Simulation summary

Calculations on indium in an interstitial position (In_i) in sapphire (Al2O3) (at the energy minimum of the migration path) with r²SCAN (remark: not checked against measurements) yield a V_rel (q = +3, E_F = VBM) of 23.5 Å^3 and a ΔV_rel (q = +3, E_F = E_C) of 47.3 Å^3.